According to WC, trigonal InSnO3 (space group P-31m) (-0.8% (0001) biaxial strain) has a calculated minimum direct band gap of 1.184 eV.
According to MACE-MPA-0 (machine-learned potential), tetragonal Mn5InAl4 (space group P4/mmm) has a modulus of rigidity (Hill average) of 63.97 GPa, an E_VRH of 163.8 GPa, a C11 of 203.4 GPa, a C12 of 72.16 GPa, a C13 of 104.4 GPa and a C33 of 150.2 GPa.